3C-silicon carbide (space group F-43m), In-on-C substitution (In_C), charge state +1, 2 unpaired electrons, free-carrier scattering neglected | r2SCAN + T-matrix and Boltzmann transport (remark: this method missed its lab check on dopants that give free carriers; the defect's scattering is probably a little low; leaves out scattering by the defect's spin or reorientation; may not be converged in the phonon mesh; rough, as it's largely extrapolated to long waves; rough, as its electronic state depends on the k-points) | κph (T = 300 K, n_def = 1 × 10²¹ cm⁻³) 41.8 W m⁻¹ K⁻¹